Computed values

transition-state theory on r2SCAN+rVV10 predicts that a single W adatom on Mo(110) under 1.5% of biaxial tension (remark: not checked against measurements) has a hopping rate per path in the easiest direction at 25 °C of 0.81 s⁻¹, a hopping rate per path in the easiest direction at 100 °C of 240 s⁻¹, a hopping rate per path in the easiest direction at 250 °C of 150000 s⁻¹ and a hopping rate per path in the easiest direction at 400 °C of 5.5e+06 s⁻¹. transition-state theory on RPBE with r2SCAN+rVV10's prefactor predicts that an isolated Mo adatom on Al(111) with 25% Ag in the top layer (remark: not checked against measurements; the search for paths was incomplete; a lower route may have been missed; a lower site may have been missed; the adatom is metastable, as it's lower once it enters or rearranges the surface; functionals disagree on its spin; the added element's arrangement is assumed) has a hopping rate per path in the easiest direction at 25 °C of 290000 s⁻¹, a hopping rate per path in the easiest direction at 100 °C of 7.9e+06 s⁻¹, a hopping rate per path in the easiest direction at 250 °C of 3.4e+08 s⁻¹ and a hopping rate per path in the easiest direction at 400 °C of 2.7e+09 s⁻¹. transition-state theory on r2SCAN+rVV10 with PBEsol's prefactor gives Ag/Ru(10-10) (single adatom) (remark: this method missed its lab check on barriers; the slab's magnetism may be an artefact; only a scale, as the barrier is under 3 kT) a hopping rate per path in the easiest direction at 400 °C of 3.3e+11 s⁻¹. transition-state theory on r2SCAN+rVV10 gives one sodium atom adsorbed on a 1T-phase PtS2 monolayer (remark: this method missed its lab check on barriers; may depend on the cell and k-mesh; only a scale, as the barrier is under 3 kT) a hopping rate per path in the easiest direction at 250 °C of 2.5e+11 s⁻¹ and a hopping rate per path in the easiest direction at 400 °C of 4.1e+11 s⁻¹.